Calculated properties

Q: What does r2SCAN give for trigonal Mg3S6Se2Zn5 (No. 156) (fixed Cd3Zn5S6Se2 cell)?
A: The electron band mass is 0.22 mₑ.